Crystal & Symmetry & System & Method & Lowest ω_opt(Γ) (< 0 if imaginary) [1/cm] \\
\hline
ordered Mg0.5Cd0.25Hg0.25Te & P3m1, no. 156 & under biaxial strain of -1% in the (0001) plane & r²SCAN & 20.92 \\
nickel germanide (Ni7Ge) & Fm-3m, no. 225 & - & PET-OMat-S (machine-learned potential) & 119.5 \\
ordered Zr2Ge0.5Si0.5 & I422, no. 97 & - & HISS & 141.1 \\
ordered HgS0.25Se0.75 & P-4m2, no. 115 & - & r²SCAN & 12.22 \\